Computed values

1. Al$_{2}$GaIn$_{3}$N$_{6}$ in C2/m: PBEsol (remark: doubtful: it includes the strain energy of another functional's geometry) mixing energy relative to InAlN$_{2}$ and InGaN$_{2}$ in the R$\bar{3}$m structure 3.913 meV per atom